Task: estimate the PBEsol result for ordered Mg₀.₅Zn₀.₅O (P-4m2).
Answer: C44 69.44 GPa, VRH Poisson's ratio 0.356, longitudinal acoustic velocity (polycrystalline average) 6.657 km/s, S-wave velocity of the polycrystalline material 3.150 km/s and Debye temperature derived from elastic moduli 462.9 K

Q: What does PBEsol give for GeN₂Zn (R3m)?
A: The C44 is 70.27 GPa.